{"compound": "A15 V3Al", "system": "AFM stacking of FM (111) layers", "method": "PBE", "density of states within about 0.2 eV of the Fermi level [states/eV per atom]": 1.440, "largest spin moment on one atom [μB]": 0.000, "energy relative to the ferromagnetic start [meV per V atom]": -7.23}
{"compound": "rocksalt InP", "space_group": "#225", "method": "GFN1-xTB (tight binding)", "bulk modulus [GPa]": 101, "lab value": "bulk modulus 130 GPa (NaCl, high-pressure phase, extrapolated to zero pressure, ADXD)"}
{"compound": "Cd6Se5Te", "space_group": "P3m1", "method": "revPBE", "remark": "doubtful: it includes the strain energy of another functional's geometry", "formation energy [eV per atom]": -0.59}
{"compound": "CoNiAl2", "space_group": "#123", "system": "12 GPa", "method": "MEAM (force field)", "remark": "doubtful: it relaxed to a cell whose proportions differ from the given one's by over 8%; without LO-TO splitting", "highest zone-center phonon [cm⁻¹]": 483}
{"compound": "MgZnTi2O6", "space_group": "#15", "method": "PBEsol", "remark": "doubtful", "hole mass (harmonic mean over directions) [m_e]": 4.119}
{"compound": "Rb2PtC2", "space_group": "P-3m1", "method": "LDA", "calculated band gap [eV]": 0.99}
{"compound": "Sr2TiRuO6", "space_group": "#123", "system": "(100)-plane biaxial strain: +2.4%", "method": "PBEsol", "remark": "doubtful", "energy relative to the unstrained cell [meV/atom]": 12.08, "mean in-plane stress, positive in tension [GPa]": 7.190}
{"compound": "MnFe2Pd4Pt5", "space_group": "Pmm2", "method": "PBE", "density of states within about 0.4 eV of the Fermi level [states/eV per atom]": 0.886, "spin polarisation near the Fermi level [%]": -20.34, "largest spin moment on one atom [μB]": 3.789}
{"compound": "ZrPdNi2Si4", "space_group": "#6", "system": "(001)-plane biaxial strain: +1.5%", "method": "PET-OMat-S (machine-learned potential)", "energy relative to the unstrained cell [meV/atom]": 3.084, "mean in-plane stress, positive in tension [GPa]": 2.178}
{"compound": "CSi2O6", "space_group": "C222", "method": "PW91", "calculated band gap [eV]": 5.88}
{"compound": "TiHfCN", "space_group": "#166", "method": "PBEsol", "lattice constant a [Å]": 3.129, "lattice constant c [Å]": 30.44, "density [g/cm³]": 9.740, "mean distance to the nearest neighbour [Å]": 2.186, "shortest distance from C to its first shell of neighbours [Å]": 2.185, "longest distance from C to its first shell of neighbours [Å]": 2.227}
{"compound": "TiTaW2N4", "space_group": "#10", "system": "2.5 GPa", "method": "LAK", "calculated band gap [eV]": 0.00}
{"compound": "HfTaSe4", "system": "isolated sheet", "method": "PBE", "lattice constant a [Å]": 3.620, "lattice constant b [Å]": 6.287, "mean distance to the nearest neighbour [Å]": 2.630, "height between the outermost atoms [Å]": 3.257}
{"compound": "ZnSnO3", "space_group": "#161", "system": "+3% (0001) biaxial strain, out-of-plane dimension fixed", "method": "PBE", "lowest optical phonon at the zone centre (negative if imaginary) [cm⁻¹]": 80.26}
{"compound": "AuGaO3", "space_group": "#15", "method": "HSE06@PBE", "calculated smallest direct gap [eV]": 3.178}
{"compound": "RuNiSi2", "space_group": "#123", "system": "1.5 GPa", "method": "PET-OMat-S (machine-learned potential)", "volume [Å³ per atom]": 11.9}